{"compound": "amorphous SiO2 with 4.1 OH per nm²", "system": "reaction Ru(tmm)(CO)3 → Ru(tmm)(CO)2* + CO (Ru(tmm)(CO)3 = tricarbonyl(trimethylenemethane)ruthenium) at a full inhibitor layer of benzotriazole (bound by benzotriazole + OH* → C6H4N3* + H2O; 2.1 per nm²), 1.45 nm² cell", "method": "r2SCAN+rVV10", "remark": "not checked against measurements; an unconfirmed saddle; one patch of a glass that a learned potential made; the slab has a lower form", "transition-state level, with the zero of energy at the separated reactants [eV]": 1.41, "activation barrier relative to the adsorbed state [eV]": 2.20, "ΔE_TS = E_TS(with inhibitor) − E_TS(without inhibitor), best site on each surface [eV]": 0.38}
{"compound": "a-InGaZnO4", "system": "Ga atom (bonded to 4 O; 3.74 Å from the defect) at an O vacancy holding one H (charge -1; as H on metal; the missing O was bonded to 1 In and 3 Zn; nearest metals In at 1.4 Å, Zn at 2.2 Å, Zn at 2.4 Å, Zn at 3.0 Å and In at 3.2 Å)", "method": "r2SCAN meta-GGA", "remark": "not checked against measurements; a learned potential made the glass; metals trap two of the electrons, and in HSE06 such forms are almost never as stable as charge +1; includes a lasting rearrangement of the glass; without the cell's charged background, about 0.2 eV higher per unit of positive charge; with the core hole its sign may differ", "Ga 1s BE shift (initial state only) vs. mean Ga BE of the defect-free film [eV]": -0.02, "initial-state Ga 1s core-level shift (CLS) from the same atom's binding energy in the pristine structure [eV]": 0.18}